Relaxed structures from a DFT study of Ni(CH2CHCH2)Cp adsorbed on Si-terminated NiSi2(111) precovered with 7.8 Cl per nm²

They can include metastable forms and reference structures, such as a clean host or a free molecule. Learned potentials proposed many of the starting structures, and made any amorphous part.

A slab (C8Cl9H10Ni37Si72, net moment 0.4 μB), relaxed in rev-vdW-DF2 with the first 54 atoms held:
136
Lattice="11.5344 0 0 -5.7672 9.9891 0 0 0 32.5" pbc="T T F"
Si 0 2.22 6
Si 3.845 2.22 6
Si 7.69 2.22 6
Si -1.922 5.55 6
Si 1.922 5.55 6
Si 5.767 5.55 6
Si -3.845 8.879 6
Si 0 8.879 6
Si 3.845 8.879 6
Ni 1.922 1.11 6.785
Ni 5.767 1.11 6.785
Ni 9.612 1.11 6.785
Ni 0 4.44 6.785
Ni 3.845 4.44 6.785
Ni 7.69 4.44 6.785
Ni -1.922 7.769 6.785
Ni 1.922 7.769 6.785
Ni 5.767 7.769 6.785
Si 0 0 7.57
Si 3.845 0 7.57
Si 7.69 0 7.57
Si -1.922 3.33 7.57
Si 1.922 3.33 7.57
Si 5.767 3.33 7.57
Si -3.845 6.659 7.57
Si 0 6.659 7.57
Si 3.845 6.659 7.57
Si 1.922 1.11 9.139
Si 5.767 1.11 9.139
Si 9.612 1.11 9.139
Si 0 4.44 9.139
Si 3.845 4.44 9.139
Si 7.69 4.44 9.139
Si -1.922 7.769 9.139
Si 1.922 7.769 9.139
Si 5.767 7.769 9.139
Ni 0 0 9.924
Ni 3.845 0 9.924
Ni 7.69 0 9.924
Ni -1.922 3.33 9.924
Ni 1.922 3.33 9.924
Ni 5.767 3.33 9.924
Ni -3.845 6.659 9.924
Ni 0 6.659 9.924
Ni 3.845 6.659 9.924
Si 0 2.22 10.709
Si 3.845 2.22 10.709
Si 7.69 2.22 10.709
Si -1.922 5.55 10.709
Si 1.922 5.55 10.709
Si 5.767 5.55 10.709
Si -3.845 8.879 10.709
Si 0 8.879 10.709
Si 3.845 8.879 10.709
Si -1.894 3.313 12.302
Si 1.952 3.313 12.303
Si 5.796 3.313 12.303
Si -3.817 6.643 12.302
Si 0.028 6.643 12.302
Si 3.873 6.643 12.302
Si -5.739 9.973 12.302
Si -1.893 9.973 12.302
Si 1.951 9.973 12.302
Ni 0.031 2.202 13.028
Ni 3.876 2.203 13.03
Ni 7.72 2.202 13.029
Ni -1.893 5.532 13.028
Ni 1.952 5.532 13.028
Ni 5.797 5.533 13.029
Ni -3.815 8.863 13.027
Ni 0.03 8.862 13.028
Ni 3.876 8.862 13.028
Si 1.953 1.093 13.829
Si 5.797 1.093 13.831
Si 9.642 1.093 13.828
Si 0.029 4.421 13.826
Si 3.875 4.423 13.83
Si 7.718 4.422 13.828
Si -1.894 7.753 13.826
Si 1.953 7.753 13.825
Si 5.798 7.753 13.828
Si 0.053 2.188 15.51
Si 3.9 2.191 15.514
Si 7.742 2.19 15.512
Si -1.874 5.519 15.507
Si 1.974 5.518 15.507
Si 5.819 5.521 15.512
Si 3.899 8.85 15.51
Si -3.793 8.852 15.509
Si 0.052 8.85 15.507
Ni 1.978 1.081 16.077
Ni 5.822 1.078 16.08
Ni 9.666 1.078 16.076
Ni 0.051 4.407 16.074
Ni 3.897 4.411 16.078
Ni 7.741 4.409 16.076
Ni -1.871 7.739 16.073
Ni 1.977 7.739 16.072
Ni 5.823 7.741 16.076
Si 0.053 6.628 16.946
Si -1.871 3.298 16.969
Si 1.974 3.3 16.974
Si 5.819 3.299 16.98
Si -3.791 6.63 16.974
Si 3.899 6.631 16.97
Si -5.713 9.96 16.977
Si -1.869 9.958 16.974
Si 1.977 9.957 16.973
Cl 0.048 6.64 19.036
Cl -1.898 3.29 19.054
Cl 1.972 3.298 19.06
Cl 5.81 3.297 19.06
Cl -3.802 6.615 19.061
Cl 3.919 6.649 19.054
Cl -5.706 9.967 19.057
Cl -1.876 9.967 19.059
Cl 1.999 9.96 19.06
H -0.176 4.474 20.976
H 2.038 5.729 20.986
H -2.028 7.585 21.142
H 0.323 8.916 21.152
C -1.372 7.72 21.998
C -0.136 8.42 22.004
C -0.105 4.474 22.068
C 1.995 5.664 22.077
Ni 0.179 6.418 22.49
H -0.882 3.917 22.594
H 2.868 6.042 22.61
C 1.137 4.725 22.702
C -1.582 7.194 23.321
C 0.415 8.323 23.33
H -2.434 6.594 23.631
H 1.366 8.743 23.648
H 1.314 4.405 23.733
C -0.505 7.614 24.154
H -0.373 7.372 25.205

A slab (C8Cl9H10Ni37Si72), relaxed in rev-vdW-DF2 with the first 54 atoms held:
136
Lattice="11.5344 0 0 -5.7672 9.9891 0 0 0 32.5" pbc="T T F"
Si 0 2.22 6
Si 3.845 2.22 6
Si 7.69 2.22 6
Si -1.922 5.55 6
Si 1.922 5.55 6
Si 5.767 5.55 6
Si -3.845 8.879 6
Si 0 8.879 6
Si 3.845 8.879 6
Ni 1.922 1.11 6.785
Ni 5.767 1.11 6.785
Ni 9.612 1.11 6.785
Ni 0 4.44 6.785
Ni 3.845 4.44 6.785
Ni 7.69 4.44 6.785
Ni -1.922 7.769 6.785
Ni 1.922 7.769 6.785
Ni 5.767 7.769 6.785
Si 0 0 7.57
Si 3.845 0 7.57
Si 7.69 0 7.57
Si -1.922 3.33 7.57
Si 1.922 3.33 7.57
Si 5.767 3.33 7.57
Si -3.845 6.659 7.57
Si 0 6.659 7.57
Si 3.845 6.659 7.57
Si 1.922 1.11 9.139
Si 5.767 1.11 9.139
Si 9.612 1.11 9.139
Si 0 4.44 9.139
Si 3.845 4.44 9.139
Si 7.69 4.44 9.139
Si -1.922 7.769 9.139
Si 1.922 7.769 9.139
Si 5.767 7.769 9.139
Ni 0 0 9.924
Ni 3.845 0 9.924
Ni 7.69 0 9.924
Ni -1.922 3.33 9.924
Ni 1.922 3.33 9.924
Ni 5.767 3.33 9.924
Ni -3.845 6.659 9.924
Ni 0 6.659 9.924
Ni 3.845 6.659 9.924
Si 0 2.22 10.709
Si 3.845 2.22 10.709
Si 7.69 2.22 10.709
Si -1.922 5.55 10.709
Si 1.922 5.55 10.709
Si 5.767 5.55 10.709
Si -3.845 8.879 10.709
Si 0 8.879 10.709
Si 3.845 8.879 10.709
Si 0.029 -0.001 12.287
Si -1.893 3.326 12.275
Si 1.949 3.314 12.286
Si 5.816 3.289 12.29
Si 0 6.646 12.284
Si 3.89 6.646 12.311
Si 7.691 6.634 12.271
Si -1.912 9.962 12.292
Si 1.963 9.974 12.313
Ni 0.028 2.229 13.029
Ni 3.871 2.184 13.037
Ni -1.931 5.546 13.014
Ni 1.923 5.535 13.013
Ni 5.807 5.487 13.048
Ni -3.837 8.848 13.031
Ni 7.758 2.208 13.069
Ni 0.003 8.862 13.06
Ni 3.913 8.878 13.083
Si 1.922 1.083 13.818
Si 5.818 1.114 13.796
Si 3.851 4.418 13.767
Si 1.955 7.754 13.75
Si 9.677 1.111 13.925
Si -0.02 4.447 13.866
Si -1.919 7.748 13.884
Si 5.824 7.703 13.904
Si 7.741 4.408 13.97
Si 0.045 2.254 15.446
Si 1.929 5.541 15.443
Si -1.952 5.598 15.398
Si -3.794 8.798 15.448
Si 3.895 2.212 15.478
Si 7.846 2.231 15.538
Si 5.835 5.414 15.458
Si 3.996 8.793 15.545
Si 0.061 8.896 15.498
Ni 1.961 1.081 16.049
Ni 5.865 1.151 16.032
Ni 3.82 4.423 16.002
Ni 2.011 7.771 15.973
Ni -0.014 4.495 16.129
Ni 9.765 0.98 16.205
Ni 5.872 7.557 16.193
Ni -1.82 7.813 16.17
Ni 7.774 4.426 16.335
Si 3.929 0.095 16.91
Si 1.888 3.313 16.929
Si 3.861 6.595 16.889
Si 0.153 6.691 16.917
Si 1.958 9.931 16.872
Si 5.761 3.318 16.967
Si -5.558 9.787 16.953
Si -1.757 4.042 17.568
Si 7.014 6.048 17.929
Cl 9.897 1.981 18.25
Cl -2.763 7.33 18.204
C 4.997 3.443 18.718
H 4.212 4.209 18.677
H 4.458 2.485 18.815
Cl 0.362 7.066 18.947
Cl 4.035 0.168 19.017
Cl 1.723 3.24 19.02
Cl 3.554 6.643 18.954
Cl -5.413 9.703 19.044
Cl 1.828 9.97 18.958
H 7.712 3.281 19.051
Cl -1.494 4.662 19.567
C 5.811 3.64 19.948
C 7.199 3.509 19.983
Ni 6.693 5.458 20.162
H -3.649 8.059 20.547
H 5.193 7.881 20.707
H 7.739 3.23 20.888
H 5.239 3.512 20.874
C -4.196 7.269 21.052
C 5.895 7.187 21.153
C 7.901 6.207 21.799
H -2.576 5.991 21.914
C 5.58 6.059 21.928
H 4.582 5.698 22.163
C 6.818 5.429 22.299
H 6.91 4.508 22.87

A slab (C8Cl9H10Ni37Si72, net moment 0.4 μB), relaxed in rev-vdW-DF2 with the first 54 atoms held:
136
Lattice="11.5344 0 0 -5.7672 9.9891 0 0 0 32.5" pbc="T T F"
Si 0 2.22 6
Si 3.845 2.22 6
Si 7.69 2.22 6
Si -1.922 5.55 6
Si 1.922 5.55 6
Si 5.767 5.55 6
Si -3.845 8.879 6
Si 0 8.879 6
Si 3.845 8.879 6
Ni 1.922 1.11 6.785
Ni 5.767 1.11 6.785
Ni 9.612 1.11 6.785
Ni 0 4.44 6.785
Ni 3.845 4.44 6.785
Ni 7.69 4.44 6.785
Ni -1.922 7.769 6.785
Ni 1.922 7.769 6.785
Ni 5.767 7.769 6.785
Si 0 0 7.57
Si 3.845 0 7.57
Si 7.69 0 7.57
Si -1.922 3.33 7.57
Si 1.922 3.33 7.57
Si 5.767 3.33 7.57
Si -3.845 6.659 7.57
Si 0 6.659 7.57
Si 3.845 6.659 7.57
Si 1.922 1.11 9.139
Si 5.767 1.11 9.139
Si 9.612 1.11 9.139
Si 0 4.44 9.139
Si 3.845 4.44 9.139
Si 7.69 4.44 9.139
Si -1.922 7.769 9.139
Si 1.922 7.769 9.139
Si 5.767 7.769 9.139
Ni 0 0 9.924
Ni 3.845 0 9.924
Ni 7.69 0 9.924
Ni -1.922 3.33 9.924
Ni 1.922 3.33 9.924
Ni 5.767 3.33 9.924
Ni -3.845 6.659 9.924
Ni 0 6.659 9.924
Ni 3.845 6.659 9.924
Si 0 2.22 10.709
Si 3.845 2.22 10.709
Si 7.69 2.22 10.709
Si -1.922 5.55 10.709
Si 1.922 5.55 10.709
Si 5.767 5.55 10.709
Si -3.845 8.879 10.709
Si 0 8.879 10.709
Si 3.845 8.879 10.709
Si -1.894 3.313 12.302
Si 1.951 3.313 12.302
Si 5.795 3.313 12.303
Si -3.817 6.644 12.303
Si 0.028 6.644 12.302
Si 3.873 6.643 12.303
Si -5.74 9.973 12.302
Si -1.895 9.974 12.302
Si 1.951 9.973 12.302
Ni 0.03 2.202 13.028
Ni 3.874 2.203 13.029
Ni 7.72 2.202 13.029
Ni -1.893 5.533 13.028
Ni 1.952 5.533 13.029
Ni 5.797 5.532 13.03
Ni -3.816 8.864 13.027
Ni 0.029 8.863 13.028
Ni 3.874 8.863 13.027
Si 1.951 1.094 13.832
Si 5.796 1.095 13.829
Si 9.642 1.093 13.83
Si 0.029 4.422 13.824
Si 3.874 4.422 13.829
Si 7.718 4.422 13.828
Si -1.895 7.754 13.825
Si 1.952 7.754 13.827
Si 5.796 7.753 13.827
Si 0.051 2.189 15.511
Si 3.896 2.191 15.513
Si 7.741 2.19 15.512
Si -1.873 5.521 15.508
Si 1.975 5.519 15.508
Si 5.818 5.519 15.513
Si -3.797 8.853 15.51
Si 0.05 8.853 15.507
Si 3.897 8.851 15.509
Ni 1.974 1.082 16.081
Ni 5.819 1.081 16.077
Ni 9.665 1.079 16.078
Ni 0.051 4.408 16.071
Ni 3.896 4.409 16.078
Ni 7.743 4.408 16.077
Ni -1.874 7.743 16.072
Ni 1.975 7.741 16.075
Ni 5.819 7.74 16.074
Si 0.05 6.63 16.943
Si -1.869 3.3 16.974
Si 1.973 3.302 16.978
Si 5.819 3.3 16.978
Si -3.794 6.63 16.969
Si 3.896 6.63 16.97
Si -5.715 9.959 16.979
Si -1.871 9.96 16.975
Si 1.974 9.96 16.973
Cl 0.026 6.625 19.028
Cl -1.87 3.287 19.061
Cl 1.963 3.31 19.064
Cl 5.816 3.306 19.058
Cl -3.812 6.62 19.052
Cl 3.91 6.625 19.053
Cl -5.716 9.949 19.059
Cl -1.859 9.98 19.062
Cl 1.971 9.987 19.061
H 1.802 7.787 20.81
H -2.07 7.965 21.093
H -1.54 5.324 21.173
H 1.923 5.38 21.499
C 1.865 7.52 21.867
C -1.534 6.003 22.022
C -1.821 7.389 21.981
C 1.907 6.161 22.262
H 1.331 9.503 22.576
Ni 0.167 7.052 22.728
C 1.572 8.479 22.867
H 2.31 5.883 23.241
C -1.633 7.908 23.303
C -1.21 5.65 23.383
H -1.753 8.948 23.597
H -0.95 4.653 23.73
H 1.95 8.348 23.887
C -1.316 6.82 24.184
H -1.138 6.891 25.254

A slab (C8Cl9H10Ni37Si72), relaxed in rev-vdW-DF2 with the first 54 atoms held:
136
Lattice="11.5344 0 0 -5.7672 9.9891 0 0 0 32.5" pbc="T T F"
Si 0 2.22 6
Si 3.845 2.22 6
Si 7.69 2.22 6
Si -1.922 5.55 6
Si 1.922 5.55 6
Si 5.767 5.55 6
Si -3.845 8.879 6
Si 0 8.879 6
Si 3.845 8.879 6
Ni 1.922 1.11 6.785
Ni 5.767 1.11 6.785
Ni 9.612 1.11 6.785
Ni 0 4.44 6.785
Ni 3.845 4.44 6.785
Ni 7.69 4.44 6.785
Ni -1.922 7.769 6.785
Ni 1.922 7.769 6.785
Ni 5.767 7.769 6.785
Si 0 0 7.57
Si 3.845 0 7.57
Si 7.69 0 7.57
Si -1.922 3.33 7.57
Si 1.922 3.33 7.57
Si 5.767 3.33 7.57
Si -3.845 6.659 7.57
Si 0 6.659 7.57
Si 3.845 6.659 7.57
Si 1.922 1.11 9.139
Si 5.767 1.11 9.139
Si 9.612 1.11 9.139
Si 0 4.44 9.139
Si 3.845 4.44 9.139
Si 7.69 4.44 9.139
Si -1.922 7.769 9.139
Si 1.922 7.769 9.139
Si 5.767 7.769 9.139
Ni 0 0 9.924
Ni 3.845 0 9.924
Ni 7.69 0 9.924
Ni -1.922 3.33 9.924
Ni 1.922 3.33 9.924
Ni 5.767 3.33 9.924
Ni -3.845 6.659 9.924
Ni 0 6.659 9.924
Ni 3.845 6.659 9.924
Si 0 2.22 10.709
Si 3.845 2.22 10.709
Si 7.69 2.22 10.709
Si -1.922 5.55 10.709
Si 1.922 5.55 10.709
Si 5.767 5.55 10.709
Si -3.845 8.879 10.709
Si 0 8.879 10.709
Si 3.845 8.879 10.709
Si 3.869 0.005 12.289
Si -1.874 3.303 12.289
Si 1.96 3.319 12.274
Si 5.792 3.321 12.289
Si -3.807 6.643 12.311
Si 0.028 6.63 12.274
Si 3.856 6.636 12.287
Si -5.747 9.979 12.303
Si 1.927 9.964 12.292
Ni 3.884 2.229 13.031
Ni 7.72 2.195 13.029
Ni -1.868 5.504 13.035
Ni 1.945 5.521 13.043
Ni 5.775 5.53 13.045
Ni 0.011 8.841 13.028
Ni -3.805 8.886 13.037
Ni 0.063 2.214 13.063
Ni 3.83 8.852 13.058
Si 5.787 1.074 13.804
Si 9.66 1.111 13.773
Si 7.707 4.419 13.803
Si 5.797 7.764 13.75
Si 1.983 1.119 13.913
Si 3.84 4.443 13.938
Si -1.897 7.742 13.861
Si 1.915 7.716 13.898
Si 0.058 4.426 13.978
Si 3.928 2.267 15.426
Si -1.936 5.516 15.401
Si 0.002 8.833 15.447
Si 7.706 2.229 15.47
Si 0.124 2.273 15.524
Si 1.918 5.527 15.478
Si 5.787 5.541 15.496
Si -3.778 8.922 15.491
Si 3.882 8.899 15.491
Ni 5.8 1.097 16.044
Ni 9.691 1.143 15.994
Ni 5.834 7.806 15.97
Ni 7.69 4.436 16.059
Ni -1.94 7.722 16.14
Ni 1.988 7.812 16.145
Ni 2.086 1.15 16.213
Ni 3.891 4.427 16.237
Ni -0.096 4.517 16.323
Si 0.079 0.041 16.863
Si 7.769 0.091 16.879
Si 9.536 3.289 16.948
Si 7.652 6.648 16.93
Si 3.972 6.717 16.911
Si 5.793 3.296 17.043
Si -1.797 9.935 16.989
Si -0.73 6.464 17.567
Si 2.783 2.778 17.852
Cl 1.123 7.284 18.219
Cl 0.98 3.974 18.265
Cl 0.012 0.064 18.939
C 6.151 3.125 18.912
Cl 4.058 7.343 18.915
Cl 7.912 0.131 18.968
H 6.535 2.103 19.039
Cl 9.498 2.982 19.019
H 4.034 4.931 18.969
Cl 7.215 6.674 18.976
Cl -1.4 9.617 19.027
H 7.022 3.791 19.063
Cl -1.295 6.058 19.542
C 4.213 4.461 19.931
C 5.185 3.454 20.006
Ni 3.29 2.732 20.105
H 0.447 2.248 20.413
H 2.131 0.124 20.491
H 3.936 5.063 20.798
C 1.391 2.207 20.947
C 2.292 1.075 20.985
H 5.596 3.211 20.994
C 1.94 3.234 21.742
C 3.393 1.415 21.799
H 1.52 4.226 21.887
H 4.252 0.787 22.018
C 3.195 2.763 22.239
H 3.892 3.342 22.843

A slab (C8Cl9H10Ni37Si72, net moment 0.4 μB), relaxed in rev-vdW-DF2 with the first 54 atoms held:
136
Lattice="11.5344 0 0 -5.7672 9.9891 0 0 0 32.5" pbc="T T F"
Si 0 2.22 6
Si 3.845 2.22 6
Si 7.69 2.22 6
Si -1.922 5.55 6
Si 1.922 5.55 6
Si 5.767 5.55 6
Si -3.845 8.879 6
Si 0 8.879 6
Si 3.845 8.879 6
Ni 1.922 1.11 6.785
Ni 5.767 1.11 6.785
Ni 9.612 1.11 6.785
Ni 0 4.44 6.785
Ni 3.845 4.44 6.785
Ni 7.69 4.44 6.785
Ni -1.922 7.769 6.785
Ni 1.922 7.769 6.785
Ni 5.767 7.769 6.785
Si 0 0 7.57
Si 3.845 0 7.57
Si 7.69 0 7.57
Si -1.922 3.33 7.57
Si 1.922 3.33 7.57
Si 5.767 3.33 7.57
Si -3.845 6.659 7.57
Si 0 6.659 7.57
Si 3.845 6.659 7.57
Si 1.922 1.11 9.139
Si 5.767 1.11 9.139
Si 9.612 1.11 9.139
Si 0 4.44 9.139
Si 3.845 4.44 9.139
Si 7.69 4.44 9.139
Si -1.922 7.769 9.139
Si 1.922 7.769 9.139
Si 5.767 7.769 9.139
Ni 0 0 9.924
Ni 3.845 0 9.924
Ni 7.69 0 9.924
Ni -1.922 3.33 9.924
Ni 1.922 3.33 9.924
Ni 5.767 3.33 9.924
Ni -3.845 6.659 9.924
Ni 0 6.659 9.924
Ni 3.845 6.659 9.924
Si 0 2.22 10.709
Si 3.845 2.22 10.709
Si 7.69 2.22 10.709
Si -1.922 5.55 10.709
Si 1.922 5.55 10.709
Si 5.767 5.55 10.709
Si -3.845 8.879 10.709
Si 0 8.879 10.709
Si 3.845 8.879 10.709
Si -1.894 3.313 12.303
Si 1.95 3.312 12.302
Si 5.796 3.313 12.303
Si -3.816 6.642 12.303
Si 0.028 6.642 12.302
Si 3.873 6.643 12.302
Si -5.739 9.973 12.302
Si -1.894 9.972 12.302
Si 1.95 9.973 12.302
Ni 0.03 2.202 13.029
Ni 3.875 2.201 13.028
Ni 7.719 2.202 13.029
Ni -1.893 5.531 13.03
Ni 1.952 5.532 13.028
Ni 5.797 5.532 13.029
Ni -3.814 8.862 13.027
Ni 0.029 8.862 13.028
Ni 3.874 8.863 13.028
Si 1.952 1.092 13.829
Si 5.797 1.092 13.83
Si 9.641 1.094 13.831
Si 0.029 4.421 13.83
Si 3.874 4.421 13.825
Si 7.719 4.421 13.831
Si -1.893 7.752 13.826
Si 1.951 7.753 13.824
Si 5.797 7.753 13.823
Si 0.051 2.189 15.513
Si 3.897 2.186 15.511
Si 7.741 2.189 15.514
Si -1.872 5.517 15.514
Si 1.972 5.517 15.506
Si 5.819 5.519 15.508
Si 0.05 8.849 15.51
Si -3.791 8.85 15.509
Si 3.896 8.852 15.507
Ni 1.975 1.078 16.078
Ni 5.821 1.077 16.079
Ni 9.664 1.08 16.08
Ni 0.053 4.407 16.079
Ni 3.897 4.406 16.072
Ni 7.74 4.408 16.08
Ni -1.87 7.738 16.073
Ni 1.974 7.739 16.071
Ni 5.822 7.741 16.07
Si 3.897 6.629 16.94
Si -1.871 3.299 16.981
Si 1.976 3.297 16.974
Si 5.818 3.298 16.975
Si -3.793 6.63 16.97
Si 0.052 6.629 16.968
Si -5.715 9.957 16.976
Si -1.87 9.957 16.977
Si 1.975 9.956 16.977
Cl 3.917 6.63 19.025
Cl -1.873 3.307 19.061
Cl 1.977 3.278 19.062
Cl 5.803 3.279 19.061
Cl -3.783 6.638 19.054
Cl 0.034 6.643 19.051
Cl -1.873 9.95 19.057
Cl -5.718 9.971 19.062
Cl 1.98 9.957 19.063
H 2.148 5.482 20.847
H 5.568 7.848 21.083
H 6.009 5.194 21.222
H 2.089 7.934 21.363
C 2.078 5.825 21.882
C 5.524 7.239 21.982
C 5.764 5.846 22.057
C 2.07 7.209 22.179
H 2.539 3.883 22.738
Ni 3.775 6.303 22.737
C 2.325 4.932 22.952
H 1.661 7.567 23.13
C 5.187 7.71 23.303
C 5.536 5.44 23.413
H 4.954 8.739 23.564
H 5.616 4.424 23.791
H 1.936 5.145 23.953
C 5.241 6.605 24.198
H 5.042 6.626 25.265
